Computed values

Compound  Space group  Functional  Result
YNiLiSi2  I-4m2  optB86b-vdW  mean density of states in a window of roughly ±0.2 eV centred on EF 0.420 states/eV per atom
RuPtP  F-43m  DFT (LDA)  mean density of states in a window of roughly ±0.2 eV centred on EF 0.334 states/eV per atom; Fermi velocity averaged over the Fermi surface 8.616 10⁵ m/s